First-principles data

## Li8Mg4Hg3ZnP8 [P-4]
r²SCAN results
net spin moment: 0.0 μB per atom

## KNb(BO3)2 [R-3, #148]
r²SCAN results
net spin moment: 0.0 μB per atom

## Sr3WO6 [P4_3, #78]
r²SCAN+U results
net spin moment: 0.0 μB per atom

## HfOS [P213]
HSE results
net spin moment: 0.0 μB per atom

## Zn2PtO4 [P4_122, #91]
r²SCAN results
net spin moment: 0.0 μB per atom

## FeGeO3 [P-1]
r²SCAN+U results
net spin moment: 0.0 μB per atom

## NiAs-type MnTe
r²SCAN results
net spin moment: 0.0 μB per atom

## NaSr6Mg23 [Fm-3m, #225]
r²SCAN results
net spin moment: 0.0 μB per atom

## Ca2AuN [Cmcm]
r²SCAN results
net spin moment: 0.0 μB per atom

## Zn3Ge2Te5 [R3m, #160]
r²SCAN+rVV10 results
net spin moment: 0.0 μB per atom

## TlS [Fm-3m, #225]
GGA-PBEsol results
net spin moment: 0.0 μB per atom

## GeNb2O6 [C2/c, #15]
r²SCAN+rVV10 results
net spin moment: 0.0 μB per atom